{"compound": "bcc Mo Σ17 (1 -5 5)/(-7 -1 1) asymmetric grain boundary (61.9°) with interstitial O", "system": "site ranked 57 of 60 by stability with a machine-learned interatomic potential (1 = most stable), 0.71 solute atoms/nm²", "method": "r²SCAN", "min. O-Mo interatomic distance, d_min [Å]": 2.06, "O solute Bader net charge [e]": -1.28, "Voronoi volume of the O solute [Å³]": 9.9}